{"formula": "4H-SiC", "case": "lanthanum substitutional on carbon (LaC), 4H, hexagonal C site, q=+2, 1 unpaired e⁻, La displaced from the lattice site, 1·10²⁰ defects per cm³, free-carrier scattering neglected", "xc": "PBEsol (partly with r2SCAN force constants) + T-matrix and Boltzmann transport", "remark": "the same calculation in r2SCAN missed its lab check on dopants that give free carriers; the defect's scattering is probably a little low; leaves out scattering by the defect's spin or reorientation; from a small supercell, whose images affect the defect strongly; sensitive to a small gap between the defect's levels", "average phonon-defect relaxation rate 1/τ at 2 THz, force-constant change only [ns⁻¹]": 1.1, "average phonon-defect relaxation rate 1/τ at 3 THz, force-constant change only [ns⁻¹]": 8.4, "average phonon-defect relaxation rate 1/τ at 4 THz, force-constant change only [ns⁻¹]": 58, "average phonon-defect relaxation rate 1/τ at 6 THz, force-constant change only [ns⁻¹]": 180, "average phonon-defect relaxation rate 1/τ at 8 THz, force-constant change only [ns⁻¹]": 210, "average phonon-defect relaxation rate 1/τ at 12 THz, force-constant change only [ns⁻¹]": 180}
{"formula": "ZnInGaO4 (zinc indium gallium oxide)", "sg": "R3m", "case": "arsenic substitutional on zinc (AsZn), ordered model, q = +3, n_def = 1×10²⁰ cm⁻³, without phonon-carrier scattering", "xc": "r2SCAN + T-matrix and Boltzmann transport", "remark": "this method missed its lab check on dopants that give free carriers; the defect's scattering is probably a little low; the real, disordered material conducts heat much less well", "average phonon-defect relaxation rate 1/τ at 0.5 THz, force-constant change only [ns⁻¹]": 0.11, "average phonon-defect relaxation rate 1/τ at 1 THz, force-constant change only [ns⁻¹]": 2.6}
{"formula": "BN", "sg": "F-43m", "case": "Fe on B's site, charge -2, 3 unpaired electrons, no free-carrier scattering, 1e20 defects/cm³", "xc": "PBEsol (partly with r2SCAN force constants) + T-matrix and Boltzmann transport", "remark": "the same calculation in r2SCAN missed its lab check on dopants that give free carriers; the defect's scattering is probably a little low; leaves out scattering by the defect's spin or reorientation; from a small supercell, whose images affect the defect strongly", "average phonon-defect relaxation rate 1/τ at 3 THz, force-constant change only [ns⁻¹]": 0.17, "average phonon-defect relaxation rate 1/τ at 4 THz, force-constant change only [ns⁻¹]": 0.58, "average phonon-defect relaxation rate 1/τ at 6 THz, force-constant change only [ns⁻¹]": 3.6, "average phonon-defect relaxation rate 1/τ at 8 THz, force-constant change only [ns⁻¹]": 18, "average phonon-defect relaxation rate 1/τ at 12 THz, force-constant change only [ns⁻¹]": 250, "average phonon-defect relaxation rate 1/τ at 16 THz, force-constant change only [ns⁻¹]": 160}
{"formula": "zinc-blende GaAs", "sg": "F-43m", "case": "Cr on Ga's site, neutral, 3 unpaired electrons, 1e20 defects/cm³", "xc": "HSE06 (partly with r2SCAN force constants) + T-matrix and Boltzmann transport", "remark": "the same calculation in r2SCAN missed its lab check; leaves out scattering by the defect's spin or reorientation; rough, as its electronic state depends on the k-points; rough, as an atom is too loosely held to be harmonic", "average phonon-defect relaxation rate 1/τ at 0.5 THz, force-constant change only [ns⁻¹]": 130, "average phonon-defect relaxation rate 1/τ at 1 THz, force-constant change only [ns⁻¹]": 69, "average phonon-defect relaxation rate 1/τ at 1.5 THz, force-constant change only [ns⁻¹]": 40, "average phonon-defect relaxation rate 1/τ at 2 THz, force-constant change only [ns⁻¹]": 48, "average phonon-defect relaxation rate 1/τ at 3 THz, force-constant change only [ns⁻¹]": 44, "average phonon-defect relaxation rate 1/τ at 4 THz, force-constant change only [ns⁻¹]": 7.9}
{"formula": "wurtzite AlN", "sg": "P63mc", "case": "Cr on Al's site, charge -1, 4 unpaired electrons, no free-carrier scattering, 1e20 defects/cm³", "xc": "HSE06 (partly with r2SCAN force constants) + T-matrix and Boltzmann transport", "remark": "the same calculation in r2SCAN missed its lab check on dopants that give free carriers; the defect's scattering is probably a little low; leaves out scattering by the defect's spin or reorientation", "average phonon-defect relaxation rate 1/τ at 2 THz, force-constant change only [ns⁻¹]": 1.1, "average phonon-defect relaxation rate 1/τ at 3 THz, force-constant change only [ns⁻¹]": 7.0, "average phonon-defect relaxation rate 1/τ at 4 THz, force-constant change only [ns⁻¹]": 39, "average phonon-defect relaxation rate 1/τ at 6 THz, force-constant change only [ns⁻¹]": 170, "average phonon-defect relaxation rate 1/τ at 8 THz, force-constant change only [ns⁻¹]": 96, "average phonon-defect relaxation rate 1/τ at 12 THz, force-constant change only [ns⁻¹]": 85}
{"formula": "beta-Ga2O3", "sg": "C2/m", "case": "interstitial nitrogen (N_i), charge 0, 1 unpaired e⁻, defect conc. 1E20/cm³", "xc": "PBEsol (partly with r2SCAN force constants) + T-matrix and Boltzmann transport", "remark": "the same calculation in r2SCAN missed its lab check; leaves out scattering by the defect's spin or reorientation; the longest shear waves are probably too slow", "average phonon-defect relaxation rate 1/τ at 1 THz, force-constant change only [ns⁻¹]": 0.28}